DFT results

compound; symmetry; case; functional; remark; result
an In vacancy with added 2 H near the interface of amorphous HfO2 on amorphous In2O3; -; 3.0 Å into the amorphous In2O3 from interface 1; HSE06 hybrid DFT; one site in one model; "total spin magnetization in charge state +2 1 Bohr magnetons; largest Hirshfeld-projected spin on any one atom, an O atom, charge state +2 0.61 Bohr magnetons"
amorphous silicon nitride with excess silicon and 13 at.% incorporated H (SiN:H, simulated as Si52N56H16); -; one He atom, at one cell's bottleneck, in a ring of 9 Si and 5 N atoms, centred 1.33 Å from the nearest atom of the undisturbed glass, closest contact He to H 1.87 Å; r2SCAN on r2SCAN+rVV10 geometries; "not checked against measurements; the glass is a bond-switching model"; "activation energy for permeation, from the gas phase to the top of the easiest path through the glass 1.03 eV; energy barrier for diffusion along the easiest path through the glass (highest point minus lowest-energy site) 1.00 eV"
ligand substitution [Sn(NH2OH)(H2O)4]²⁺ + NH2OH ⇄ [Sn(NH2OH)2(H2O)2]²⁺ + 2 H2O in aqueous medium; -; ligand, in any protonation state: hydroxylamine; PBE0-D3(BJ)/SMD//B3LYP-D4 with 12 explicit outer waters; "the same calculation in ωB97M-V/SMD missed its lab check; the method's mean absolute error on like measurements is 3.3 log units"; lg K for complex formation at 25 °C 7.4
perovskite BaTiO3 with 1 In substituting for Ti and 1 H interstitial per 8 formula units; -; lowest-energy configuration found, zero stress, space group P1, pseudocubic axes with a ≤ b ≤ c; PBEsol on r2SCAN+rVV10 geometries; this method missed its lab check; "ion-clamped dielectric constant in the a direction 5.62; bb component of the electronic dielectric tensor 5.45; optical permittivity ε∞ along c 5.33"
2D Ge2SSe (SnS prototype), top Ge+S, bottom Ge+Se; -; in a form with the cell's two metals shifted opposite ways, on the polar form's lattice; r2SCAN meta-GGA; "not checked against measurements; the gap closes away from the polar form, so it's sensitive to the k-mesh"; energy relative to the polar phase 240.43 meV per 4-atom cell
zinc blende gallium(III) antimonide; F-43m; H interstitial defect neighboring a Zn dopant on a Ga site (H_i–Zn_Ga), global-minimum configuration found for each charge state; HSE06 hybrid DFT; "it may have changed its form; not checked against measurements"; formation energy shift for q = 0 under -2% in-plane biaxial strain on (001), energetically preferred orientation 79 meV
amorphous In-Ga-O with In:Ga = 1:5; -; "Ga atom (bonded to 4 O; 2.66 Å from the defect) at an O vacancy holding two H (charge 0; as two H on metals; the missing O was bonded to 3 Ga; nearest metals Ga at 1.9 Å, Ga at 1.9 Å, Ga at 2.1 Å, Ga at 3.1 Å and Ga at 3.6 Å)"; LAK on r2SCAN geometries; "such values missed their lab check; a learned potential made the glass"; ⁷¹Ga NMR quadrupolar coupling parameter C_Q -15.5 MHz
splitting of surface-bound AlI3 into surface-bound AlI2 and I on the Al/Rh-terminated (110) face of RhAl already carrying 5.9 adsorbed chlorine atoms per square nanometer; -; surface cell area 1.01 nm²; harmonic transition-state theory on RPBE//rev-vdW-DF2; "the saddle has no imaginary mode on a rigid slab; may be too fast, as any rise to the separated fragments isn't counted"; log10 of the unblocked reaction probability per gas-surface encounter at 300 °C (no blocking by the layer) -9.2